Calculated properties

r²SCAN gives Mn₃NRu in Pm-3m a bulk modulus K of 160 GPa.